Simulation summary

compound; symmetry; case; theory; remark; defect formation energy [eV]
Ti6PtGe2; P-62m; neutral Ti-on-Ge antisite, 27-atom cell, from the pure elements; BEEF-vdW; doubtful: it includes the strain energy of another functional's geometry; 2.1
HfNiZn₁₁; P1̄; V_Zn (q = 0) center (next to 1 Hf, 1 Ni and 12 Zn), 26-atom host supercell, chemical potentials taken from the elemental phases; PBEsol; -; 1.2
Ir3In7; Im-3m; neutral In interstitial, 40-atom cell, Ir-rich; MACE-MPA-0 (machine-learned potential); -; 2.4
Ga2Al2NP3; P1; neutral Ga-on-P antisite (site 2 of 3), 32-atom cell, from the pure elements; r2SCAN; -; 3.1
PtSTe; C2/m; Pt_S (q = 0) center, 36-atom host supercell, chemical potentials taken from the elemental phases; rVV10; -; 0.7
V3W; Fm-3m; neutral V vacancy (next to 4 V and 4 W), 32-atom cell, W-rich; r²SCAN+SOC; doubtful: it includes the strain energy of another functional's geometry; 3.1
Cu₉In₂Ti; C2/m; V_In (q = 0) center, 36-atom host supercell, chemical potentials taken from the elemental phases; HSE06; doubtful: it includes the strain energy of another functional's geometry; 1.3
La2PdGe2; C2/m; neutral H interstitial, 30-atom cell, from the pure elements; HSE06; doubtful: it includes the strain energy of another functional's geometry; -0.7
CuI; -; V_I (q = 0) center in a sheet, I-rich limit, 36-atom supercell; LDA; doubtful: it includes the strain energy of another functional's geometry; 3.0
PtTa; P4/nmm; V_Ta (q = 0) center, Pt-rich limit, 32-atom supercell; TM; doubtful: it includes the strain energy of another functional's geometry; 3.0
AgAl₂LiS₄; I4̄2m; Al_Ag (q = 0) center, 40-atom host supercell, chemical potentials taken from the elemental phases; PBEsol; -; 2.2
AuCa₂Pt; Fm3̄m; Nᵢ (q = 0) center, 32-atom host supercell, chemical potentials taken from the elemental phases; r2SCAN; doubtful; -0.1